Simulation summary

When Pd incorporated on the As sublattice in As2Se3 (space group C2/m) (on the 4i site with 3 Se neighbours at a mean 2.47 Å) is calculated with r²SCAN+rVV10, the Bader charge of the Pd atom (defect charge +1) is 0.21 e, the Bader charge of the Pd atom (defect charge -1) is 0.20 e and the Bader charge of the Pd atom (defect charge -3) is 0.02 e.